Simulation summary

crystal & symmetry & functional & remark & energy of mixing ΔE_mix (reference states: Bi3AlO6 and Ga3AlO6, both in space group R3) [meV per atom] \\
\hline
GaBi2AlO6 & R3 & GGA-PBE & doubtful: the cell and its end members may not have kept one structure & -45.76 \\